Simulation summary

2H-zinc selenide / DFT-PBE / mean electron effective mass 0.10 m_e; vs experiment: ZnSe (zincblende, F-43m): electron mass 0.14 m_e
monoclinic GaB₂N₂As in No. 8, biaxially strained by +2.4% in the (001) plane, cell otherwise fixed / DFT (LDA) / mean electron effective mass 0.36 m_e
orthorhombic Sr₂HfTiO₆ in No. 38, +2% (001) biaxial strain / DFT-PBEsol (remark: doubtful) / mean electron effective mass 2.27 m_e
trigonal W₂SSe₃ in No. 156 / PBE+D3(BJ) / mean electron effective mass 0.47 m_e
Cu2InGaO4 in P2/m, -1% uniaxial strain along [100] / DFT (LDA) / mean electron effective mass 0.49 m_e
MgZnO2 in Pm, +2% biaxial strain in the (010) plane / GLLB-SC / mean electron effective mass 0.36 m_e
monoclinic sodium chromite in No. 12, +3% axial strain along [001] at fixed cross-section / DFT-PBEsol (remark: doubtful) / mean electron effective mass 1.54 m_e
alpha-tin selenide in No. 62 / rev-vdW-DF2 / mean electron effective mass 0.15 m_e
tetragonal Ag₂ZnSiS₄ in No. 121 / DFT-PBE / mean electron effective mass 0.19 m_e
tetragonal MgSn₅O₆ in No. 99, +0.8% (001) biaxial strain / PBE+D3(BJ) / mean electron effective mass 0.34 m_e
SnGeSe2, sheet / DFT-PBE / mean electron effective mass 0.17 m_e
WSeTe, atomically thin sheet, in-plane uniaxial ε = +2%, ⊥ shortest lattice translation, other dimensions kept constant / GLLB-SC / mean electron effective mass 0.31 m_e
trigonal YGa₂Al₃N₆ in No. 156 / DFT-PBEsol / mean electron effective mass 0.23 m_e
monoclinic Sn₂Si₃O₁₀ in No. 5 / DFT-PBE (remark: doubtful: it relaxed to a cell whose proportions differ from the given one's by over 8%) / mean electron effective mass 0.81 m_e
WMoSe4, sheet, +0.5% biaxial strain in its plane / PBE+SOC / mean electron effective mass 0.46 m_e
TlSrLaWO6 in F-43m, on the lattice of KSrLaWO6 / DFT-PBE / mean electron effective mass 0.65 m_e
trigonal Pb₃HfZr₂O₉ in No. 156 / DFT-PBEsol / mean electron effective mass 0.35 m_e
rhombohedral Cd₂Zn₃Te₅ in No. 160 / DFT (LDA) / mean electron effective mass 0.07 m_e
24R-SiC in R3m / GFN1-xTB (tight binding) / mean electron effective mass 0.60 m_e; vs experiment: SiC (α, P63mc): electron mass 0.6 m_e (averaged effective mass)
ZnSiN2 in R3m / DFT-r2SCAN / mean electron effective mass 0.25 m_e
Sr2ZnWO6 in P21/c, +1.5% uniaxial strain along [010] / DFT-PBEsol / mean electron effective mass 1.81 m_e
TaNbO5 in P21/m, +1.6% biaxial strain in the (001) plane / DFT-PBEsol / mean electron effective mass 0.67 m_e
BaSnO2 in P4mm / rev-vdW-DF2 / mean electron effective mass 0.42 m_e
cubic Ca₆HfO₈ in No. 225 / DFT-PBE / mean electron effective mass 0.66 m_e
tetragonal Mg₂ZnO₃ in No. 139, -1.6% (001) biaxial strain / GLLB-SC / mean electron effective mass 0.35 m_e
rhombohedral PbFe₂TiO₆ in No. 146, same cell size and shape as PbFe₂SnO₆ / PW91 (remark: doubtful) / mean electron effective mass 4.38 m_e
rhombohedral Mg₂Zn₃O₅ in No. 160, -2% [0001] uniaxial strain / DFT-PBE / mean electron effective mass 0.23 m_e
orthorhombic silicon diselenide in No. 72, -1.2% [001] uniaxial strain / PBE+D3 / mean electron effective mass 0.72 m_e
bismuth sulfide, atomically thin sheet, same cell size and shape as Bi₂Se₃ / DFT-PBE / mean electron effective mass 0.15 m_e
monoclinic Mg₄HfSiO₈ in No. 12, -1% [010] uniaxial strain / DFT-PBE / mean electron effective mass 0.42 m_e
monoclinic CsRb₃Se₆ in No. 8, -1.5% (001) biaxial strain / DFT-PBEsol / mean electron effective mass 0.49 m_e
orthorhombic CsCu₂Br₃ in No. 63, -0.5% [010] uniaxial strain / DFT-PBEsol / mean electron effective mass 0.31 m_e